Simulation summary

Q: What does r²SCAN give for rhombohedral GdThN₂ (R3̄m)?
A: The largest atomic magnetic moment is 6.96 Bohr magnetons, the magnetic polarization J is 0.00 T, the Fermi-level spin polarization magnitude is 0.0 % and the lowest energy among non-FM spin configurations, referenced to FM is -5 meV per magnetic atom.

Q: What does r²SCAN give for orthorhombic EuNiIr (Cmcm)?
A: The largest atomic magnetic moment is 6.72 Bohr magnetons, the magnetic polarization J is 1.43 T and the Fermi-level spin polarization magnitude is 76 %.

Q: What does r2SCAN+rVV10 give for tetragonal CoMn₂O₄ (I4₁/a)?
A: The largest atomic magnetic moment is 3.29 Bohr magnetons, the magnetic polarization J is 0.80 T and the lowest energy among non-FM spin configurations, referenced to FM is -101 meV per magnetic atom.
In experiments on CoMn2O4 (spinel), the saturation moment per atom is 0.014 μB (4 K).

Task: estimate the r2SCAN+rVV10 result for antiperovskite Co₃InN.
Answer: largest atomic magnetic moment 1.08 Bohr magnetons, magnetic polarization J 0.69 T, Fermi-level spin polarization magnitude 50 % and lowest energy among non-FM spin configurations, referenced to FM 83 meV per magnetic atom